GeHf4O16SiSnTi (space group Pmmm); AM05 (remark: doubtful: the cell and its end members may not have kept one structure); energy relative to the composition-weighted average of Hf4Sn2SiGeO16 and Hf4Ti2SiGeO16 in their Pmmm forms: 7.297 meV atom⁻¹